DFT results

gas-phase reaction Lu(OtBu)3 → Lu(OH)(OtBu)2 + Me2C=CH2 by ωB97M(2)//PBE0-D3(BJ) (remark: not checked against measurements) → enthalpy of activation, ΔH‡, at T = 298 K for one step 272.6 kJ/mol
gas-phase reaction P(nPr)3 → PH(nPr)2 + propene by ωB97M(2)//PBE0-D3(BJ) (remark: not checked against measurements) → enthalpy of activation, ΔH‡, at T = 298 K for one step 304.0 kJ/mol
gas-phase reaction Al(CH2CHCH2)(N(CH3)2)2 → Al(N(CH3)2) + CH3N(CH3)CH2CHCH2 by optB88-vdW//PBE0-D3(BJ) (remark: the same calculation in ωB97M-V missed its lab check on main-group barriers; the saddle lies below the separated products) → ΔH‡ at 298 K for one step 156.1 kJ/mol
gas-phase reaction Ga(acac) + H2O → Ga(OH) + Hacac, acac: acetylacetonato by CCSD(T)//ωB97M-V (remark: not checked against measurements; the saddle lies below the separated products; the barrier from the reactants' complex may be much higher) → Δ‡H (one step, 298 K, from separated reactants) 20.9 kJ/mol
gas-phase reaction In(NMe2)3 + H2O → In(NMe2)2(OH) + HNMe2 by ωB97M-V//PBE0-D3(BJ) (remark: not checked against measurements; the saddle lies below the separated products; the reactants first form a complex; the barrier from the reactants' complex may be much higher) → Δ‡H (one step, 298 K, from separated reactants) -45.4 kJ/mol, one-step Gibbs free energy barrier at 298 K and 1 bar relative to the separated reactants 1 kJ/mol, one-step Gibbs free energy barrier at 500 K and 1 bar relative to the separated reactants 33 kJ/mol, one-step Gibbs free energy barrier at 700 K and 1 bar relative to the separated reactants 63 kJ/mol
PtCl2(CO)2 + SiF2 → Pt(SiClF2)Cl(CO)2 (insertion, gas phase) by PBE0-D3(BJ)//ωB97X-D3(BJ) (remark: the same calculation in ωB97M-V missed its lab check on activation energies; a lower saddle may exist) → H(TS) − H(separated reactants) at 298 K on the singlet (S = 0) surface -21.5 kJ/mol
the gas-phase reaction Ti(CH3CH(CH3)O)4 → Ti(CH3CH(CH3)O)3(CH3) + CH3CHO by ωB97M(2)//PBE0-D3(BJ) (remark: the same calculation in ωB97M-V missed its lab check on main-group barriers) → ΔH‡ at 298 K for one step 230.8 kJ/mol
gas-phase reaction Al(N(CH3)2)2(dmap) → Al(CH3N(CH3)CH2CH(CH2)O)(N(CH3)2) + HN(CH3)2, dmap: 1-dimethylamino-2-propoxide by r2SCAN-D4//PBE0-D3(BJ) (remark: the same calculation in ωB97M-V missed its lab check on main-group barriers; the saddle lies below the separated products) → ΔH‡ at 298 K for one step 206.8 kJ/mol
gas-phase reaction BiMe3 + HF → BiMe2F + CH4 by ωB97M(2)//PBE0-D3(BJ) (remark: not checked against measurements; the barrier from the reactants' complex may be much higher) → Δ‡H (one step, 298 K, from separated reactants) 102.9 kJ/mol
gas-phase reaction Al(EtCp)(CH3)2 → Al(cyclo[C(CH2CH2)CHCHCHCH])(CH3) + CH4 by CCSD(T)//PBE0-D3(BJ) (remark: the same calculation in ωB97M-V missed its lab check on main-group barriers) → ΔH‡ at 298 K for one step 212.1 kJ/mol
gas-phase reaction PEt3 + H2O → PEt2(OH) + C2H6 by PBE0-D3(BJ) (remark: not checked against measurements; the barrier from the reactants' complex may be much higher) → Δ‡H (one step, 298 K, from separated reactants) 294.4 kJ/mol, entropy change from separated reactants to the transition state of one step (298 K, 1 bar) -147 J/(mol K)
gas-phase reaction AlMe2(OiPr) + H2O → AlMe(OH)(OiPr) + CH4 by CCSD(T)//PBE0-D3(BJ) (remark: not checked against measurements; the reactants first form a complex; the barrier from the reactants' complex may be much higher) → Δ‡H (one step, 298 K, from separated reactants) -2.4 kJ/mol
the gas-phase reaction AlH2(NEt2) → AlH2(NHEt) + C2H4 by r2SCAN-D4//PBE0-D3(BJ) (remark: not checked against measurements) → enthalpy of activation, ΔH‡, at T = 298 K for one step 294.4 kJ/mol
the gas-phase reaction Ga(OEt)3 → GaH(OEt)2 + MeCHO by CCSD(T)//PBE0-D3(BJ) (remark: not checked against measurements) → enthalpy of activation, ΔH‡, at T = 298 K for one step 155.2 kJ/mol
gas-phase reaction Zr(NMe2)3(O2CH) → ZrH(NMe2)3 + CO2 by PBE0-D3(BJ) (remark: not checked against measurements; the saddle lies below the separated products) → enthalpy of activation, ΔH‡, at T = 298 K for one step 175.9 kJ/mol, ΔS‡ (298 K, 1 bar), one step -1 J/(mol K)
gas-phase reaction MoOF4 + Si(CH3)(OSiH3)3 → MoO(CH3)F3 + SiF(OSiH3)3, second reactant: a molecular model of a methyl; surface modeled: a low-k organosilicate by r2SCAN-D4//ωB97X-D3(BJ) (ωB97X-V for some structures) (remark: not checked against measurements; another of the model's groups binds in the highest saddle, which may lie too low) → H(TS) − H(separated reactants) at 298 K on the singlet (S = 0) surface 145.7 kJ/mol